Task: estimate the r²SCAN+rVV10 result for a tetragonal CaO₂ (001)/orthorhombic Cd₂GeAs₄ (001) junction.
Answer: separation work 0.82 J/m^2, shortest film–substrate distance 1.70 Å and interface dipole potential step ΔV -0.18 eV

Task: estimate the r²SCAN+rVV10 result for a tetragonal Nb₃B₂ (100)/orthorhombic V₂B₃ (010) junction.
Answer: separation work 5.16 J/m^2, shortest film–substrate distance 1.77 Å and work function difference (Nb₃B₂ minus V₂B₃) 0.39 eV

Task: estimate the r²SCAN+rVV10 result for Pm-3m CuAu3(100) on P42/mnm GeO2(100) (remark: this method failed a lab check: work of separation).
Answer: separation work 0.86 J/m^2

Q: What does r²SCAN+rVV10 give for a rhombohedral SrCN₂ (011̄2)/tetragonal BaO₂ (001) junction?
A: The separation work is 0.71 J/m^2, the shortest film–substrate distance is 2.45 Å and the interface dipole potential step ΔV is -0.04 eV.

Q: What does r²SCAN+rVV10 give for a tetragonal CuBSe₂ (101)/orthorhombic ScAlN₂ (100) [wurtzite (11-20)] junction?
A: The separation work is 1.39 J/m^2, the shortest film–substrate distance is 1.85 Å and the interface dipole potential step ΔV is 1.89 eV.

Task: estimate the r²SCAN+rVV10 result for an Ag (111)/diamond-type C (001) stack (remark: this method failed its lab check).
Answer: ideal work of separation (W_sep) 1.92 J/m^2, work of adhesion (capped at twice the metal surface energy) 1.92 J/m^2 and contact angle θ 57 deg
In the lab, Ag on C (graphite) shows a work of adhesion of 0.25 J/m² (1273 K, liquid metal, contact angle).

Q: What does r²SCAN+rVV10 give for a L12 Ni₃Si (111)/tetragonal LaCuOSe (101) junction (remark: this method failed a lab check: work of separation)?
A: The separation work is 1.46 J/m^2.

Q: What does r²SCAN+rVV10 give for a pyrite-type CuS₂ (100)/TaN (101̄0) (P6̄m2) junction?
A: The separation work is 0.65 J/m^2, the shortest film–substrate distance is 2.73 Å and the work function difference (CuS₂ minus TaN) is -0.11 eV.

Task: estimate the r²SCAN+rVV10 result for Cmcm TiSi2(010) on R-3c Ba3W2O9(01-12) (remark: this method failed a lab check: work of separation).
Answer: separation work 1.02 J/m^2

Q: What does r²SCAN+rVV10 give for R-3m RbLaS2(10-14) on Pmc21 ScAlN2(100) [wurtzite (11-20)]?
A: The separation work is 0.86 J/m^2, the shortest film–substrate distance is 2.39 Å and the interface dipole potential step ΔV is 0.52 eV.

Q: What does r²SCAN+rVV10 give for Im-3m Nb(100) on P-6m2 WN(10-10)?
A: The separation work is 3.99 J/m^2, the shortest film–substrate distance is 2.06 Å and the work function difference (Nb minus WN) is -1.18 eV.

Q: What does r²SCAN+rVV10 give for Fm-3m GeTe(110) on F-43m TiCoSb(110)?
A: The separation work is 2.07 J/m^2, the shortest film–substrate distance is 2.48 Å and the interface dipole potential step ΔV is 0.48 eV.